DFT results

PET-MAD-S 1.6 (machine-learned potential) predicts that Ca4Pd2Au in R-3m, rhombohedral (remark: without LO-TO splitting) has a highest zone-center phonon frequency of 212 cm-1.

HSE03+SOC gives WMo2CrN4 (11-20) in P-6m2, hexagonal (7.0 Å thick) (remark: doubtful: it includes the strain energy of another functional's geometry) a surface energy of 2.52 J/m2.

r2SCAN+SOC predicts that a neutral Cu-on-Al antisite in Y2Cu7Al in P-4m2, tetragonal (40-atom host supercell) has a density of states within about 0.4 eV of the Fermi level of 0.486 states/eV per atom.

MACE-MPA-0 (machine-learned potential) gives Ga incorporated on the Sn sublattice in LiScPdSn in F-43m, cubic (1/8 substitution) a substitution energy of 0.46 eV.

PBEsol+D3(BJ) predicts that a two-dimensional structure of At (astatine) in Cmce, orthorhombic (1 layer thick) has an ionization energy of 5.77 eV.

OFR2 predicts that CrAu8Ag2 in P-1, triclinic (remark: not the ground state) has a density of states within about 0.4 eV of the Fermi level of 0.352 states/eV per atom, a spin polarisation near the Fermi level of 17.36 % and a largest spin moment on one atom of 3.715 μB.

r2SCAN+D3(BJ)-ATM+SOC predicts that W2RuSe4 (100) in P-1, triclinic (13.1 Å thick) (remark: doubtful: it includes the strain energy of another functional's geometry) has a surface energy of 0.47 J/m2.

DFT (LDA) gives a neutral In-on-Ti antisite in Ti2In2N in R-3m, rhombohedral (35-atom supercell, referenced to the pure elements) (remark: doubtful: it includes the strain energy of another functional's geometry) a formation energy of 3.26 eV.

DFT-PBEsol predicts that a neutral Pd-site vacancy (next to 2 Nb, 8 Pd and 2 Sn) in NbPd6Sn in P4/mmm, tetragonal (32-atom supercell, referenced to the pure elements) has a formation energy of 1.91 eV.

DFT-r2SCAN gives a neutral Au vacancy (site 2 of 4) in Au7Ag3 in P-1 (30-atom cell) (remark: doubtful) a density of states within about 0.4 eV of the Fermi level of 0.248 states/eV per atom.

optB88-vdW gives Pd incorporated on the Au sublattice in Ba2AuCu in Pmc21, orthorhombic (1/8 substitution) a density of states within about 0.4 eV of the Fermi level of 0.641 states/eV per atom.

DFT-HSE06 predicts that Pt2SSe in P-4m2 has a calculated widest gap near the Fermi level of 1.433 eV and a calculated gap between filled and empty levels of 1.433 eV.

DFT-PBEsol gives Ag5Ga4 (110) in I4/mmm, tetragonal (14.0 Å thick) (remark: doubtful) a density of states within about 0.2 eV of the Fermi level of 0.302 states/eV per atom.

r2SCAN+SOC predicts that Y5S6 (010) in C2/m, monoclinic (11.5 Å thick) has a work function of 2.74 eV.

HISS gives InAlAsSb (11-20) in R3m, rhombohedral (6.5 Å thick) an ionization energy of 5.51 eV.

DFT-r2SCAN gives Hf3ZrCo4Zn4 in Cm, monoclinic a formation energy of -0.33 eV/atom.

DFT-PBEsol predicts that Mg3SeTe2 in Cc, monoclinic has a mean electron effective mass of 0.17 m_e.

HSE12 predicts that V6RhNi in Pm-3, cubic has a density of states within about 0.4 eV of the Fermi level of 0.618 states/eV per atom.

rev-vdW-DF2 predicts that a two-dimensional structure of WMoTeS2Se (remark: doubtful) has an electron affinity of 4.77 eV.

r2SCAN+D3(BJ)-ATM predicts that CaIrO4 in P21/c, monoclinic has a density of states within about 0.4 eV of the Fermi level of 0.454 states/eV per atom, a spin polarisation near the Fermi level of 44.63 % and a largest spin moment on one atom of 0.419 μB.

HSEsol+SOC gives a sheet of Y2CBr2 in R-3m (1 layer) a calculated band gap of 1.53 eV.

DFT-HSE06 gives a neutral Si-site vacancy in SrPd4Si in Pmma, orthorhombic (24-atom supercell, referenced to the pure elements) (remark: doubtful: it includes the strain energy of another functional's geometry) a formation energy of 2.60 eV.

DFT-HSE06 gives Ge incorporated on the O sublattice (site 3 of 3) in CaV2O6 (calcium metavanadate) in C2/m, monoclinic (1/18 substitution) a substitution energy of 3.13 eV.

HSE06+D3(BJ) predicts that a neutral S vacancy (site 1 of 3) in HfPt2S3Se3 in P3m1 (36-atom cell, from the pure elements) (remark: doubtful: it includes the strain energy of another functional's geometry) has a formation energy of 2.81 eV.

DFT-PBEsol gives Fe5CoAu2N2 in I4/mmm, tetragonal a net magnetic moment of 1.31 μB/atom.

DFT-HSE06 gives Cu2SiSe4 (101) in I-42m, tetragonal (14.2 Å thick) a calculated band gap of 0.00 eV.

DFT-HSE06 gives In3AlO6 (11-20) in P-6m2, hexagonal (5.1 Å thick) a surface energy of 1.15 J/m2.

DFT-r2SCAN predicts that La2Pd6Sn (10-11) in P-3m1, trigonal (7.7 Å thick) has a surface energy of 1.10 J/m2.

DFT-HSE06 gives substitutional Hg in hcp aluminium (1/48 substitution) a density of states within about 0.4 eV of the Fermi level of 0.387 states/eV per atom.

DFT-PBEsol gives Nb4NiInC2 in P-6m2, hexagonal a density of states within about 0.2 eV of the Fermi level of 0.511 states/eV per atom, a shear modulus (Hill average) of 81.45 GPa, a Young's modulus (Hill average) of 214.9 GPa, an elastic constant C11 of 333.6 GPa, an elastic constant C12 of 145.5 GPa and an elastic constant C13 of 128.8 GPa.

r2SCAN+D3(BJ) gives a two-dimensional structure of In2SeS in P63mc, hexagonal (1 layer thick) a mean electron effective mass of 0.23 m_e.

DFT-r2SCAN predicts that RbK3In4Sb4H4 in R3m, rhombohedral has a formation energy of -0.39 eV/atom.